C₃₈H₃₂F₂N₂Si₂ in P-1 was studied in r2SCAN+rVV10, where its carbon 2p occupation number per atom equals 2.9, its occupied C 2p band center relative to the valence band maximum equals -4.35 eV, its fluorine 2p occupation number per atom equals 5.6 and its occupied F 2p band center relative to the valence band maximum equals -5.27 eV. Within r2SCAN meta-GGA, Ca₃Mg₂In₄ in C2/m is found to have a mean Bader effective charge Q_B of Ca of 1.31 e, a mean Bader effective charge Q_B of Mg of 1.23 e and a mean Bader effective charge Q_B of In of -1.59 e. Within r2SCAN meta-GGA, CaWN₃ in C2/m is found to have a second-order elastic constant C11 of 192 GPa, a second-order elastic constant C12 of 95.9 GPa, a second-order elastic constant C13 of 86.1 GPa, a second-order elastic constant C22 of 217 GPa, a second-order elastic constant C23 of 90.6 GPa and a second-order elastic constant C33 of 179 GPa. Sr₂CaMoO₆ in C2/m was studied in r2SCAN meta-GGA, where its unsigned quadrupole coupling constant (QCC) of Ca equals 1.39 MHz, its position of the highest-frequency peak in the calcium NQR spectrum equals 0.298 MHz, its main component V_zz of the EFG tensor at Mo equals 1.34 ×10²¹ V/m², its η of the EFG at Mo equals 0.75, its unsigned quadrupole coupling constant (QCC) of Mo equals 0.713 MHz and its position of the highest-frequency peak in the molybdenum NQR spectrum equals 0.197 MHz. Within r2SCAN meta-GGA, LaYRhCu in Amm2 is found to have a second-order elastic constant C11 of 92.4 GPa, a second-order elastic constant C12 of 64.1 GPa, a second-order elastic constant C13 of 68.9 GPa, a second-order elastic constant C22 of 100 GPa, a second-order elastic constant C23 of 52.9 GPa and a second-order elastic constant C33 of 90.2 GPa. Nb₆MoRu in Pm-3 was studied in r2SCAN meta-GGA, where its plasma frequency equals 3.86 eV, its rms electron group velocity at E_F equals 3.37 ×10⁵ m/s and its λ × ρ_0 equals 11.8 ×10⁻¹⁶ Ω m². Within r2SCAN meta-GGA, Hf₂Ni₃ in I4/mmm is found to have a net spin moment of 0.0 Bohr magnetons per atom. Within r2SCAN meta-GGA, Sr2NiCu3Sn4 in P-4m2 is found to have a width of the energy range where the principal components of Re ε differ in sign of 0.00 eV and an absorptive part ε_2 of the interband dielectric function averaged from 800 to 2500 nm of 32. K₂TiTeS₂ in Cmcm was studied in r2SCAN+rVV10, where its main component V_zz of the EFG tensor at K equals 1.33 ×10²¹ V/m², its η of the EFG at K equals 0.99, its unsigned quadrupole coupling constant (QCC) of K equals 1.94 MHz, its position of the highest-frequency peak in the potassium NQR spectrum equals 1.12 MHz, its main component V_zz of the EFG tensor at Ti equals 3.82 ×10²¹ V/m² and its η of the EFG at Ti equals 0.41. K₂AgF₅ in C2/c was studied in r2SCAN shifted to the HSE06 gap, where its refractive index at 589 nm nearly parallel to a* equals 1.66, its n(589 nm, E nearly ⊥ ac) equals 1.66 and its n (E ∥ c, λ = 589 nm) equals 3.00. SrAg₇Al₅ in Imm2 was studied in r2SCAN meta-GGA, where its interband ε_2 at 0.5 eV equals 121, its interband ε_2 at 0.75 eV equals 68, its interband ε_2 at 1 eV equals 50, its interband ε_2 at 1.25 eV equals 39, its interband ε_2 at 1.5 eV equals 29 and its interband ε_2 at 2 eV equals 20. BiFePtO6 in P-31c was studied in HSE06 hybrid DFT, where its calculated smallest valence-to-conduction band separation at the same k-point equals 0.37 eV.